Computed values

At the r2SCAN level, SrCa4O5 (C2/m, #12) (remark: without LO-TO splitting) shows a highest zone-center phonon frequency of 477 cm⁻¹. According to HSE06, MgLiCuSnS4 (I-4, #82) (+3% biaxial strain in the (001) plane) has a strain normal to the (001) plane of -3.933 %. At the r2SCAN level, barium orthostannate (Pbam, #55) shows a density of 6.437 g/cm³, a mean distance to the nearest neighbour of 2.251 Å, a lattice constant a of 6.468 Å, a lattice constant b of 10.58 Å, a lattice constant c of 3.449 Å and a mean distance from the Ba site to its 7 nearest neighbours of 2.734 Å. As measured, Ba2SnO4 (I4/mmm) has a density of 6.4 g/cm³ (nanostructure, experimental, nanocrystalline powder, hydrostatic in toluene). According to mBEEF, Ba2SrO3 (Immm, #71) has a formation energy of -2.86 eV per atom. At the r2SCAN+rVV10 level, Ni2S (Cmcm, #63) shows a density of 5.890 g/cm³, a mean distance to the nearest neighbour of 2.152 Å, a lattice constant a of 3.492 Å, a lattice constant b of 13.55 Å, a lattice constant c of 3.561 Å and a mean distance from the S site to its 4 nearest neighbours of 2.156 Å. At the PBEsol level, MgIrCuGa (F-43m, #216) shows an elastic constant C44 of 86.22 GPa and a Poisson's ratio (Hill average) of 0.403. According to r2SCAN, GaAl3B2As6 (P3m1, #156) has a lowest optical phonon at the zone centre (negative if imaginary) of 48.24 cm⁻¹, a mean lattice thermal conductivity at 300 K of 25.48 W/(m K), a lattice thermal conductivity across the c axis at 300 K of 29.70 W/(m K) and a mean lattice thermal conductivity at 300 K with a single isotope of each element of 25.81 W/(m K). At the PBEsol level, ScPt2Ga (P4/mmm) shows a volume of 16.0 Å³ per atom.